crystal; space group; system; theory; remark; result; observed
(11-20) RuCo3 surface; #187; t_film = 3.8 Å; PBEsol+SOC; -; surface energy 2.99 J/m2; -
L21 TiCu2Al; -; Re_Cu center, 1 of 16 replaced; PET-MAD-S 1.6 (machine-learned potential); -; substitution energy 0.03 eV; -
In2Te; -; slab model of the (110) surface, ~12 Å thick, outermost In replaced by Ag; HSE06; doubtful: this k-mesh is coarse for a metal; work function 4.40 eV; -
SnGe3C2; P3m1; (11-20) surface, 3.6 Å film; r2SCAN; -; surface energy 0.84 J/m2; -
(100) Ti3MoC4 surface; #139; t_film = 4.3 Å; PBEsol; -; work function 3.73 eV; -
(110) YScPt2 surface; #225; t_film = 4.8 Å; r2SCAN; doubtful; density of states within about 0.2 eV of the Fermi level 0.750 states/eV per atom; -
Rb2RhF6; #164; -; PBEsol; -; magnetic moment 0.11 μB/atom; -
CdGa5Al5O16; #8; Sn_Ga center (site 3 of 4), 1 of 5 replaced; BEEF-vdW; doubtful: it includes the strain energy of another functional's geometry; substitution energy 2.47 eV; -
SrMgZnGa2; #119; Al_Ga center, x_Al = 10%; r2SCAN; -; density of states within about 0.4 eV of the Fermi level 0.398 states/eV per atom; -
Co6NiCu3; #156; Pd_Cu center (site 1 of 3), x_Pd = 11.1%; r2SCAN; -; "density of states within about 0.4 eV of the Fermi level 0.722 states/eV per atom; spin polarisation near the Fermi level -62.08 %; net spin moment of the cell 35.01 μB; largest spin moment on one atom 1.960 μB"; -
AlAs; #136; Sn_As center, 1 of 16 replaced; PBEsol; -; substitution energy 2.23 eV; -
Al7P2AsSb4; #160; Sn_Al center (site 3 of 7), 1 of 28 replaced; HSE06; -; computed gap between filled and empty levels 0.000 eV; -
Hg5ZnS3Se3; #156; -; r2SCAN; -; "lattice constant a 4.208 Å; lattice constant c 20.83 Å"; -
TaS5; P21/m; sheet, 2 layers; HSE06+D3(BJ); -; computed band gap 0.00 eV; -
HfNi2Si2; #139; Cu_Si center, 1 of 10 replaced; r2SCAN; -; "lattice constant a 3.724 Å; lattice constant c 9.633 Å; mean distance from the doped site to its 5 nearest neighbours 2.323 Å; change in volume per atom 0.110 %"; -
(110) Au5Ag4Zn4 surface; #87; t_film = 14.2 Å; r2SCAN; -; "mean distance to the nearest neighbour 2.661 Å; distance between the film's outermost nuclei 13.62 Å; shortest distance between two atoms 2.606 Å"; -
TiNiCuZn; #216; Cd_Cu center, 1 of 8 replaced; PBEsol; -; density of states within about 0.4 eV of the Fermi level 0.697 states/eV per atom; -
Ta4B7P; #191; large pair separation; HSE06; -; density of states within about 0.4 eV of the Fermi level 0.283 states/eV per atom; -
ordered Hf0.75Ti0.25Se2; #164; -; N12; doubtful: it includes the strain energy of another functional's geometry; energy of mixing from HfSe2 and TiSe2 in the P-3m1 structure 13.79 meV/atom; -
(11-20) CsTlTe surface; #156; t_film = 7.5 Å; PBEsol; -; computed smallest direct gap 1.087 eV; -
Tl2TaCl6; P-3m1; -; PET-OMat-S (machine-learned potential); -; formation energy -1.37 eV/atom; -
MnAl2; #63; Zn_Al center (next to 6 Al and 6 Mn), 1 of 24 replaced; PBEsol; not the ground state; "density of states within about 0.4 eV of the Fermi level 0.541 states/eV per atom; spin polarisation near the Fermi level -31.39 %; net spin moment of the cell 20.61 μB; largest spin moment on one atom 1.957 μB"; -
stishovite (SiO2); #136; (100) face, t_film = 8.4 Å; HSE06; -; surface energy 1.19 J/m2; SiO2 (amorphous): mean surface energy = 0.259 J/m² (296 K, surface enthalpy, dried precipitated silica gel, heat of solution calorimetry)
(010) MoPt5 surface; #65; t_film = 5.9 Å; mBEEF; doubtful: it includes the strain energy of another functional's geometry; surface energy 1.73 J/m2; -
(001) FeAl3 surface; #136; t_film = 15.7 Å; PBEsol; -; ionization potential 3.91 eV; -
Ti2TaSi4Ge2; #5; -; PBEsol+DMFT; -; "largest lasting moment of a d shell in the paramagnet 0.075 μB; largest instantaneous moment of a d shell 1.631 μB; mass enhancement of the quasiparticles 1.074"; -
BaVNiAs2; I-4m2; -; r2SCAN; -; "transverse speed of sound in a polycrystal 2.392 km/s; elastic Debye temperature 286.4 K"; -
TiIr4Al5; P4/mmm; (110) surface, 8.3 Å film; HSE06; -; computed band gap 0.00 eV; -
PdSe6I2; P-1; sheet, 3 layers; LDA; -; electron affinity 4.74 eV; -
Ti4FeZn; P4/mmm; (110) surface, 8.3 Å film; MACE-MPA-0 (machine-learned potential); -; surface energy 1.74 J/m2; -
IrP2; #14; Fe_Ir center, 1 of 12 replaced; HSE06; -; substitution energy 2.98 eV; -
InAlTe3; #14; -; r2SCAN+rVV10; -; volume 33.9 Å³/atom; -